First-principles data

We ran r2SCAN meta-GGA on Sc6Rh2In (Immm) and found that its plasma frequency ωp is 1.56 eV, its square root of the mean-square Fermi velocity is 1.39 ×10⁵ m/s, its ρ·λ is 31.8 ×10⁻¹⁶ Ω m², its lowest plasma frequency ωp is 1.27 eV, its ωp,max is 1.73 eV and its electrical resistivity times electron mean free path (ρ·λ) for transport along the best axis is 25.6 ×10⁻¹⁶ Ω m².
When CsPtCuH6 (P312) is calculated with HSE06 hybrid DFT, the calculated min. direct gap is 2.81 eV, the calculated fundamental gap including spin–orbit effects is 2.34 eV and the calculated min. direct gap (incl. SOC) is 2.83 eV.